Calculated properties

With LAK on r²SCAN geometries, we obtain for an O atom (bonded to 2 In and 1 Zn at 1.94 to 2.17 Å) in a-InGaZnO₄ (cooling rate 270 K/ps) (defect-free, quenched sample 8) (remark: such values missed their lab check; a learned potential made the glass) a ¹⁷O quadrupolar coupling constant C_Q of 3.96 MHz.

Calculations on an O atom (bonded to 4 In; 3.04 Å from the defect) at an O vacancy holding one H (charge +1; as H on metal; the missing O was bonded to 4 In; nearest metals In at 2.1 Å, In at 2.2 Å, In at 2.6 Å, In at 3.0 Å and In at 3.5 Å) in amorphous In-Zn-O with In:Zn = 2:1 with HSE06 on r²SCAN geometries (remark: such values missed their lab check; a learned potential made the glass) yield a ¹⁷O quadrupolar coupling constant C_Q of -2.36 MHz.

With HSE06 on r²SCAN geometries, we obtain for an O atom (bonded to 1 Ga and 3 Zn; 3.40 Å from the defect) at an O vacancy holding two H (charge +2; as one H on metal and a hydroxyl; the missing O was bonded to 4 Zn; nearest metals Zn at 2.1 Å, Zn at 2.2 Å, Zn at 2.3 Å, Zn at 2.8 Å and Zn at 3.7 Å) in amorphous Ga-Zn-O with Ga:Zn = 1:5 (remark: such values missed their lab check; a learned potential made the glass) a ¹⁷O quadrupolar coupling constant C_Q of -1.53 MHz.

With LAK on r²SCAN geometries, we obtain for an O atom (bonded to 2 Ga and 1 Zn; 3.77 Å from the defect) at an O vacancy (charge +2; the missing O was bonded to 1 Ga and 3 Zn; nearest metals Ga at 2.1 Å, Zn at 2.2 Å, Zn at 2.2 Å, Zn at 2.2 Å and Ga at 3.0 Å) in amorphous Ga-Zn-O with Ga:Zn = 1:1 (remark: such values missed their lab check; a learned potential made the glass; includes a lasting rearrangement of the glass; the sign means little, as η is near 1) a ¹⁷O quadrupolar coupling constant C_Q of 5.35 MHz.

With DFT-r2SCAN, we obtain for an O atom (bonded to 2 Ga and 1 Zn; to 3 Ga and 1 Zn without the defect; 3.34 Å from the defect) at interstitial H (charge -1; as a hydroxyl; nearest metals Ga at 2.3 Å, Zn at 2.6 Å, Ga at 2.7 Å, Zn at 2.9 Å and Zn at 3.3 Å) in amorphous In-Ga-Zn oxide (In:Ga:Zn = 1:3:2) (remark: such values missed their lab check; a learned potential made the glass; metals trap two of the electrons, and in HSE06 such forms are almost never as stable as charge +1) a ¹⁷O quadrupolar coupling constant C_Q of 2.64 MHz and an electric-field-gradient (EFG) asymmetry η of 0.58.

With HSE06 on r²SCAN geometries, we obtain for an O atom (bonded to 1 In, 2 Ga and 1 Zn; 2.80 Å from the defect) at interstitial H (charge -1; as H on metal; nearest metals Ga at 1.6 Å, Zn at 2.1 Å, Ga at 2.7 Å, Ga at 3.1 Å and Ga at 3.2 Å) in amorphous In-Ga-Zn-O (In:Ga:Zn = 1:2:1) (remark: such values missed their lab check; a learned potential made the glass; usually not the lowest form at this charge; includes a lasting rearrangement of the glass) a ¹⁷O quadrupolar coupling constant C_Q of -2.65 MHz.

Calculations on an O atom (bonded to 3 Ga at 1.82 to 1.98 Å) in am-Ga₂O₃ (defect-free, quenched sample 3) with DFT-r2SCAN (remark: such values missed their lab check; a learned potential made the glass) yield a ¹⁷O quadrupolar coupling constant C_Q of 5.10 MHz and an electric-field-gradient (EFG) asymmetry η of 0.82.

With HSE06 on r²SCAN geometries, we obtain for an O atom (bonded to 1 In and 2 Ga at 1.82 to 2.20 Å) in amorphous In-Ga-O with In:Ga = 1:1 (defect-free, quenched sample 2) (remark: such values missed their lab check; a learned potential made the glass) a ¹⁷O quadrupolar coupling constant C_Q of 4.40 MHz.

Calculations on an O atom (bonded to 3 Ga; 3.95 Å from the defect) at interstitial H (charge -1; as a hydroxyl; nearest metals Ga at 2.4 Å, Ga at 2.4 Å, In at 2.5 Å, In at 2.6 Å and Ga at 3.0 Å) in amorphous In-Ga oxide (In:Ga = 1:5) with DFT-r2SCAN (remark: such values missed their lab check; a learned potential made the glass; metals trap two of the electrons, and in HSE06 such forms are almost never as stable as charge +1) yield a ¹⁷O quadrupolar coupling constant C_Q of 6.18 MHz and an electric-field-gradient (EFG) asymmetry η of 0.24.

Calculations on an O atom (bonded to 3 In and 1 Zn; 3.17 Å from the defect) at an O vacancy (charge 0; the missing O was bonded to 3 In and 2 Zn; nearest metals In at 1.5 Å, Zn at 2.2 Å, Zn at 2.3 Å, In at 2.6 Å and In at 2.6 Å) in amorphous In-Zn-O with In:Zn = 1:5 with HSE06 on r²SCAN geometries (remark: such values missed their lab check; a learned potential made the glass) yield a ¹⁷O quadrupolar coupling constant C_Q of 2.75 MHz.

With LAK on r²SCAN geometries, we obtain for an O atom (bonded to 1 In, 1 Ga and 2 Zn; 3.53 Å from the defect) at interstitial H (charge +1; as a hydroxyl; nearest metals Zn at 2.5 Å, Zn at 2.6 Å, In at 2.8 Å, Zn at 2.8 Å and Zn at 2.9 Å) in amorphous In-Ga-Zn-O (In:Ga:Zn = 1:1:2) (remark: such values missed their lab check; a learned potential made the glass; the sign means little, as η is near 1) a ¹⁷O quadrupolar coupling constant C_Q of -2.50 MHz.

Calculations on an O atom (bonded to 3 In; 3.44 Å from the defect) at interstitial H (charge +1; as a hydroxyl; nearest metals In at 2.6 Å, In at 2.7 Å, In at 2.8 Å, In at 2.9 Å and In at 3.0 Å) in amorphous In-Ga-O with In:Ga = 3:1 with LAK on r²SCAN geometries (remark: such values missed their lab check; a learned potential made the glass; includes a lasting rearrangement of the glass) yield a ¹⁷O quadrupolar coupling constant C_Q of 3.39 MHz.

Calculations on an O atom (bonded to 2 In and 2 Zn; 2.75 Å from the defect) at an O vacancy holding one H (charge -1; as H on metal; the missing O was bonded to 4 Zn; nearest metals Zn at 1.3 Å, Zn at 1.7 Å, Zn at 1.7 Å, Zn at 2.8 Å and In at 3.3 Å) in amorphous In-Zn-O with In:Zn = 1:3 with LAK on r²SCAN geometries (remark: such values missed their lab check; a learned potential made the glass; it may ionize in a larger cell; metals trap two of the electrons, and in HSE06 such forms are almost never as stable as charge +1; includes a lasting rearrangement of the glass) yield a ¹⁷O quadrupolar coupling constant C_Q of -1.73 MHz.

With DFT-r2SCAN, we obtain for an O atom (bonded to 3 In and 1 Zn; 3.06 Å from the defect) at an O vacancy holding two H (charge 0; as two H on metals; the missing O was bonded to 2 In, 1 Ga and 1 Zn; nearest metals In at 2.1 Å, In at 2.1 Å, Ga at 2.3 Å, Zn at 2.8 Å and Ga at 3.3 Å) in amorphous In-Ga-Zn-O (In:Ga:Zn = 3:1:2) (remark: such values missed their lab check; a learned potential made the glass; includes a lasting rearrangement of the glass) a ¹⁷O quadrupolar coupling constant C_Q of 2.56 MHz and an electric-field-gradient (EFG) asymmetry η of 0.27.

Calculations on an O atom (bonded to 4 In; 2.94 Å from the defect) at an O vacancy (charge 0; the missing O was bonded to 2 In, 1 Ga and 1 Zn; nearest metals Ga at 1.6 Å, In at 1.7 Å, Zn at 2.1 Å, In at 2.5 Å and In at 3.5 Å) in amorphous In-Ga-Zn-O (In:Ga:Zn = 2:3:1) with DFT-r2SCAN (remark: such values missed their lab check; a learned potential made the glass) yield a ¹⁷O quadrupolar coupling constant C_Q of -2.22 MHz and an electric-field-gradient (EFG) asymmetry η of 0.50.

Calculations on an O atom (bonded to 4 In; 2.89 Å from the defect) at an O vacancy holding two H (charge 0; as two H on metals; the missing O was bonded to 4 In; nearest metals In at 2.1 Å, In at 2.2 Å, In at 2.3 Å, In at 2.3 Å and In at 3.4 Å) in amorphous In-Ga-Zn-O (In:Ga:Zn = 10:1:1) with DFT-r2SCAN (remark: such values missed their lab check; a learned potential made the glass) yield a ¹⁷O quadrupolar coupling constant C_Q of 1.32 MHz and an electric-field-gradient (EFG) asymmetry η of 0.86.

Calculations on an O atom (bonded to 2 Ga and 1 Zn; 3.17 Å from the defect) at interstitial H (charge +1; as a hydroxyl; nearest metals Ga at 2.3 Å, Ga at 2.4 Å, Zn at 2.4 Å, Ga at 2.7 Å and Ga at 2.8 Å) in amorphous Ga-Zn-O with Ga:Zn = 5:1 with LAK on r²SCAN geometries (remark: such values missed their lab check; a learned potential made the glass) yield a ¹⁷O quadrupolar coupling constant C_Q of 5.27 MHz.

With r²SCAN with semicore states, we obtain for an O atom (bonded to 1 In, 2 Ga and 1 Zn at 1.90 to 2.19 Å) in amorphous In-Ga-Zn-O (In:Ga:Zn = 2:2:1) (defect-free, quenched sample 2) (remark: such values missed their lab check; a learned potential made the glass) a ¹⁷O quadrupolar coupling constant C_Q of -3.59 MHz.

Calculations on an O atom (of a hydroxyl; neighbours In at 2.25 Å (which has 5 O), In at 2.30 Å (6 O), In at 2.35 Å (6 O); H at 0.996 Å; 1.0 Å from the defect) at interstitial H (charge +1; as a hydroxyl; nearest metals In at 2.6 Å, In at 2.6 Å, In at 2.9 Å, In at 3.0 Å and In at 3.2 Å) in am-In₂O₃ with DFT-r2SCAN (remark: such values missed their lab check; a learned potential made the glass) yield a ¹⁷O quadrupolar coupling constant C_Q of -4.77 MHz and an electric-field-gradient (EFG) asymmetry η of 0.63.

Calculations on an O atom (bonded to 2 In and 2 Ga; 3.08 Å from the defect) at an O vacancy holding one H (charge -1; as H on metal; the missing O was bonded to 1 In, 1 Ga and 1 Zn; nearest metals Zn at 1.8 Å, In at 1.8 Å, In at 2.8 Å, In at 2.9 Å and Ga at 3.1 Å) in amorphous In-Ga-Zn-O (In:Ga:Zn = 4:2:3) with DFT-r2SCAN (remark: such values missed their lab check; a learned potential made the glass; metals trap two of the electrons, and in HSE06 such forms are almost never as stable as charge +1; the sign means little, as η is near 1) yield a ¹⁷O quadrupolar coupling constant C_Q of 1.86 MHz and an electric-field-gradient (EFG) asymmetry η of 0.96.

With HSE06 on r²SCAN geometries, we obtain for an O atom (bonded to 2 Ga and 1 Zn; 2.54 Å from the defect) at interstitial H (charge -1; as a hydroxyl; nearest metals Zn at 2.3 Å, Zn at 2.4 Å, Ga at 2.4 Å, Zn at 2.7 Å and Zn at 2.9 Å) in amorphous In-Ga-Zn oxide (In:Ga:Zn = 1:3:6) (remark: such values missed their lab check; a learned potential made the glass; metals trap two of the electrons, and in HSE06 such forms are almost never as stable as charge +1) a ¹⁷O quadrupolar coupling constant C_Q of 4.80 MHz.

Calculations on an O atom (bonded to 1 In and 3 Zn; 3.48 Å from the defect) at an O vacancy (charge 0; the missing O was bonded to 4 Zn; nearest metals Zn at 1.5 Å, Zn at 1.8 Å, Zn at 1.9 Å, Zn at 3.2 Å and Zn at 3.3 Å) in amorphous In-Ga-Zn-O (In:Ga:Zn = 1:1:4) with LAK on r²SCAN geometries (remark: such values missed their lab check; a learned potential made the glass) yield a ¹⁷O quadrupolar coupling constant C_Q of 2.90 MHz.

With HSE06 on r²SCAN geometries, we obtain for an O atom (bonded to 2 In and 2 Zn; 2.76 Å from the defect) at interstitial H (charge +1; as a hydroxyl; nearest metals Zn at 2.3 Å, Zn at 2.4 Å, Ga at 2.5 Å, In at 2.9 Å and In at 2.9 Å) in amorphous In-Ga-Zn-O (In:Ga:Zn = 2:1:3) (remark: such values missed their lab check; a learned potential made the glass) a ¹⁷O quadrupolar coupling constant C_Q of -3.27 MHz.

With HSE06 on r²SCAN geometries, we obtain for an O atom (bonded to 1 In and 2 Ga at 1.85 to 2.20 Å) in amorphous In-Ga-Zn-O (In:Ga:Zn = 5:1:3) (defect-free, quenched sample 2) (remark: such values missed their lab check; a learned potential made the glass) a ¹⁷O quadrupolar coupling constant C_Q of 5.05 MHz.